crystal, case, functional, remark, activation barrier relative to the adsorbed reactant [eV]
reaction IrCp(CO)2* → Ir(cyclo[CCHCHCHCH])(CO)2* + H* on Ir(111) precovered with 1.9 (Cp) per nm², slab area 1.61 × 10⁻¹⁴ cm² per cell, r²SCAN+rVV10//rev-vdW-DF2, "the same calculation in rev-vdW-DF2 missed its lab check on clean surfaces' barriers; an adsorbate's ring lies on the surface, and has nearly left its metal; the layer has a lower arrangement that the search missed", 0.52